Calculated properties

Calculations on IrGa2O6 (Pnnm) with MACE-MPA-0 (machine-learned potential) yield a formation energy of -1.37 eV per atom.